Computed values

formula, case, functional, remark, total energy of the corresponding bulk phase relative to the bulk m-phase (P21/c) [meV per cation]
"freestanding (001)-oriented ZrO2 thin film 6 cation layers thick, cut from the ferroelectric orthorhombic Pca2_1 phase", "polar axis [001], 1 NH3 added to each side of the 27 Å² surface cell, positive and negative refer to the as-cut polarization", LDA on r2SCAN+rVV10 geometries, not checked against measurements, 40.1
a free-standing (100) film of 6 cation layers cut from cubic (Fm-3m) HfO2, "bare, held to its symmetry", r2SCAN+rVV10, not checked against measurements, 203.1
unsupported 8-cation-layer Hf0.5Zr0.5O2 (100) slab cleaved from the tetragonal P42/nmc phase, "indices for lattice parameters 3.6, 3.6 and 5.2 Å, cation planes alternately Hf and Zr, 2×1 slab, pristine surfaces", LDA on r2SCAN+rVV10 geometries, not checked against measurements, 84.5